r2SCAN+rVV10+SOC gives As1 Ga2 In1 Sb2 (P3m1) a calculated band gap of 0.00 eV.